DFT results

1. transition state of the first step of aqueous silicon–nitrogen bond cleavage by H2F3⁻ in the silicon nitride model compound Si(NHSiH3)2(OH)–NHSiH3, 3 further explicit waters, etchant at 1 mol/L, associative path; at this point: Si-F forms: B3LYP-D4/C-PCM d(Si–N) for the bond to the leaving group 1.848 Å, imaginary frequency magnitude 91 cm-1, length of the partially formed Si-F bond 2.434 Å, angle between the forming bond and the leaving-group bond 74 deg